*CH3CH2OH + *O → *CH3CH2O + *OH on Mo(110) by RPBE//rev-vdW-DF2 → activation energy Ea (reference: reactants adsorbed separately) 0.28 eV